formula, space group, case, functional, remark, isotropic HFCC of ²⁹Si [MHz], ²⁹Si dipolar hyperfine coupling T (A∥ = a_iso + 2T) [MHz]
diamond cubic Si, Fd-3m, "S on Si's site next to interstitial O, charge +1, spin 1/2, about C1 symmetry, nucleus: Si with 3 Si at 2.31 to 2.32 Å, with the most spin", DD-PBE0 on HSE06 geometries, the isotropic part lacks core polarization, -141, -46.9
zinc-blende Si0.5Ge0.5, -, "F_i-V_Ge complex, an ordered alloy, charge -1, spin 1, about Cs symmetry, nucleus: Si with 1 F at 1.63 Å and 3 Si at 2.34 Å, part of the defect, 4.12 Å from the atom with the most spin", hybrid DFT (HSE06), the isotropic part lacks core polarization, -0.43, 0.23
alpha-quartz SiO2, P3221, "N on O's site next to P on Si's site, charge -1, spin 1/2, about C1 symmetry, nucleus: Si with 4 O at 1.60 to 1.62 Å, 2.99 Å from the atom with the most spin", PBEsol on HSE06 geometries, this charge is never the stable one; the isotropic part lacks core polarization, 7.60, 0.59
β-Si3N4, P63/m, "Ti on Si's site next to interstitial H, charge 0, spin 1/2, about Cs symmetry, nucleus: Si with 4 N at 1.69 to 1.76 Å, 2.96 Å from the atom with the most spin, mean of 2 alike", hybrid DFT (HSE06), the isotropic part lacks core polarization, -4.82, 0.38
4H-SiC, "P6_3mc, #186", "O_i-F_C complex, 4H polytype, charge 0, spin 1/2, on the quasi-cubic site of C, about Cs symmetry, nucleus: Si with 4 C at 1.88 to 1.89 Å, 2.91 Å from the atom with the most spin, mean of 2 alike", hybrid DFT (HSE06), probably depends on the cell's size; the isotropic part lacks core polarization, -15.7, -0.20
corundum (Al2O3), -, "V_Al-Si_Al complex, charge 0, spin 1, about C1 symmetry, nucleus: Si with 6 O at 1.75 to 1.88 Å, part of the defect, 3.8 Å from the atom with the most spin", DD-PBE0 on HSE06 geometries, the isotropic part lacks core polarization, 0.32, -0.19